DFT results

formula, system, method, remark, result
clean Mo(110), "reaction Al(iBu)3 → C12H26Al* + H* (by C-H scission; Al(iBu)3 = triisobutylaluminium) at a full inhibitor layer of butanethiol (bound by BuSH → C4H9S* + ½ H2; 5.9 per nm²), less one molecule per cell,, supercell area 1.54 nm², p_gas = 10 Pa", transition-state theory on r2SCAN+rVV10, not checked against measurements; an unconfirmed saddle; assumes that the H is carried off; with estimated vibrations, "common logarithm of the net per-site reaction rate in s⁻¹ at 150 °C, competition from other reactions ignored -10.7; common logarithm of the net per-site reaction rate in s⁻¹ at 250 °C, competition from other reactions ignored -9.4; common logarithm of the net per-site reaction rate in s⁻¹ at 350 °C, competition from other reactions ignored -8.4"
clean Ru(0001), "reaction [C2H3O2]* + Ru(acac)2(CO)2 → [C2H3O2]Ru(acac)2(CO)* + CO (Ru(acac)2(CO)2 = bis(acetylacetonato)dicarbonylruthenium) at a full inhibitor layer of acetic acid (bound by AcOH → C2H3O2* + ½ H2; 7.6 per nm²), supercell area 1.57 nm², p_gas = 10 Pa", transition-state theory on optB88-vdW//r2SCAN+rVV10, "not checked against measurements; a higher saddle may lie on the way; from a constrained structure, not a true saddle; with estimated vibrations", "common logarithm of the net per-site reaction rate in s⁻¹ at 150 °C, competition from other reactions ignored -26.1; common logarithm of the net per-site reaction rate in s⁻¹ at 250 °C, competition from other reactions ignored -21.8; common logarithm of the net per-site reaction rate in s⁻¹ at 350 °C, competition from other reactions ignored -18.8"
clean W(110), "reaction Ru(tmm)(CO)3 → C7H5O3Ru* + H* (by C-H scission; Ru(tmm)(CO)3 = tricarbonyl(trimethylenemethane)ruthenium) at a full inhibitor layer of aniline (bound by aniline → C6H6N* + ½ H2; 2.7 per nm²), less one molecule per cell,, supercell area 1.48 nm², p_gas = 10 Pa", transition-state theory on r2SCAN+rVV10, not checked against measurements; assumes that the H is carried off; with estimated vibrations, "common logarithm of the net per-site reaction rate in s⁻¹ at 150 °C, competition from other reactions ignored 4.2; common logarithm of the net per-site reaction rate in s⁻¹ at 250 °C, competition from other reactions ignored 4.2; common logarithm of the net per-site reaction rate in s⁻¹ at 350 °C, competition from other reactions ignored 4.1"
"TiN (100), bare", "reaction Ru(tmm)(CO)3 → Ru(tmm)(CO)2* + CO* (Ru(tmm)(CO)3 = tricarbonyl(trimethylenemethane)ruthenium) at a full inhibitor layer of phenol (bound by phenol → C6H5O* + ½ H2; 5.6 per nm²), supercell area 1.78 nm², p_gas = 10 Pa", transition-state theory on r2SCAN+rVV10, "not checked against measurements; a surface atom is drawn up, over an unknown barrier; from a constrained structure, not a true saddle; the final products' energy is unknown; with estimated vibrations", "common logarithm of the net per-site reaction rate in s⁻¹ at 150 °C, competition from other reactions ignored -69.6; common logarithm of the net per-site reaction rate in s⁻¹ at 250 °C, competition from other reactions ignored -56.8; common logarithm of the net per-site reaction rate in s⁻¹ at 350 °C, competition from other reactions ignored -48.0"
"dehydrated amorphous SiO₂ with 1.4 free OH groups per nm² and strained, exposed Si atoms", "reaction Ru(EtCp)2 → RuC14H17* + H* (Ru(EtCp)2 = bis(ethylcyclopentadienyl)ruthenium) at a full inhibitor layer of (dimethylamino)trimethylsilane (bound by SiMe3(NMe2) → SiC3H9* + C2H6N*; 0.7 per nm²), supercell area 1.45 nm², p_gas = 10 Pa", transition-state theory on HSE06-D3(BJ)//r2SCAN+rVV10, "not checked against measurements; an unconfirmed saddle; one patch of a glass that a learned potential made; the product can fall back, so it assumes a further step that takes 1 s; the slab has a lower form; with estimated vibrations", "common logarithm of the net per-site reaction rate in s⁻¹ at 150 °C, competition from other reactions ignored -14.6; common logarithm of the net per-site reaction rate in s⁻¹ at 250 °C, competition from other reactions ignored -13.6; common logarithm of the net per-site reaction rate in s⁻¹ at 350 °C, competition from other reactions ignored -14.0"
clean Cu(111), "reaction [C2H3O2]* + Hf(OiPr)4 → OiPr* + [C2H3O2]Hf(OiPr)3* (Hf(OiPr)4 = tetraisopropoxohafnium) at a full inhibitor layer of acetic acid (bound by AcOH → C2H3O2* + ½ H2; 6.7 per nm²), supercell area 1.48 nm², p_gas = 10 Pa", transition-state theory on rev-vdW-DF2//r2SCAN+rVV10, "not checked against measurements; a lower path may exist; a product has no bond to the surface, and might desorb; with estimated vibrations", "common logarithm of the net per-site reaction rate in s⁻¹ at 150 °C, competition from other reactions ignored -32.1; common logarithm of the net per-site reaction rate in s⁻¹ at 250 °C, competition from other reactions ignored -26.8; common logarithm of the net per-site reaction rate in s⁻¹ at 350 °C, competition from other reactions ignored -23.1"
aminated m-HfO₂(001) slab carrying bridge-bonded NH₂ (3.8 nm⁻²) and bridge-bonded OH (3.8 nm⁻²), "reaction N-H* + HfCl4 → N-HfCl3* + HCl, supercell area 1.06 nm², p_gas = 10 Pa", transition-state theory on rev-vdW-DF2//r2SCAN+rVV10, this method missed its lab check on sticking probabilities; the slab has a lower form; with estimated vibrations, "common logarithm of the net per-site reaction rate in s⁻¹ at 150 °C, competition from other reactions ignored -3.1; common logarithm of the net per-site reaction rate in s⁻¹ at 250 °C, competition from other reactions ignored -0.1; common logarithm of the net per-site reaction rate in s⁻¹ at 350 °C, competition from other reactions ignored 2.0; common logarithm of the net per-site reaction rate in s⁻¹ at 450 °C, competition from other reactions ignored 2.8"
(110)-oriented silicon terminated with one hydrogen per topmost surface atom, "reaction MoOCl4 → MoOCl3* + Cl* (opening one of the surface's Si-Si bonds), supercell area 1.25 nm², p_gas = 10 Pa", transition-state theory on rev-vdW-DF2//r2SCAN+rVV10, "this method missed its lab check on sticking probabilities; a higher saddle may lie on the way; a spin crossing wasn't calculated; a structure isn't fully relaxed; an approximate top, which may be no true saddle; an electron probably moves on adsorption; its electronic state is in doubt; the path runs on past a lower product; the product can fall back, so it assumes a further step that takes 1 s", "common logarithm of the net per-site reaction rate in s⁻¹ at 150 °C, competition from other reactions ignored -18.6; common logarithm of the net per-site reaction rate in s⁻¹ at 250 °C, competition from other reactions ignored -17.5; common logarithm of the net per-site reaction rate in s⁻¹ at 350 °C, competition from other reactions ignored -16.7; common logarithm of the net per-site reaction rate in s⁻¹ at 450 °C, competition from other reactions ignored -16.1"